First-principles data

At the r²SCAN level, C on Si's site near the interface of nitrided SiO2 on 4H-SiC(11-20) (3.7 Å into the 4H-SiC from interface 2, at a site bonded to 4 C) (remark: one site in one model; one charge is only metastable; the same calculation in HSE06 missed its lab check) shows an ε(+1/0) − E_VBM, 4H-SiC of -0.26 eV, an ε(0/-1) − E_VBM, 4H-SiC of 2.74 eV and an ε(-1/-2) − E_VBM, 4H-SiC of 3.01 eV.